Compound; Space group; Theory; Result; measured
orthorhombic Eu₃Sb₄S₉; Pnma; HSE06; spin moment of Eu 6.91 μB; -
ErPdBi; F-43m; r2SCAN0; "isotropic shear modulus 48.3 GPa; isotropic Young's modulus 124 GPa; isotropic Poisson's ratio 0.284; elastic constant C11 152 GPa; elastic constant C12 67.4 GPa; elastic constant C13 67.4 GPa"; Young's modulus 110 GPa (half-Heusler, polycrystal, PEM)